Calculated properties

[hybrid DFT (HSE06)] In2BiSb3Te2 (P1) (remark: doubtful: it includes the strain energy of another functional's geometry): mixing enthalpy with respect to P-1 InSb2Te and P-1 InBi2Te = -3.426 meV per atom
[DFT-LDA] In2Bi3SbTe2 (P1) (remark: doubtful: it includes the strain energy of another functional's geometry): mixing enthalpy with respect to P-1 InSb2Te and P-1 InBi2Te = -4.183 meV per atom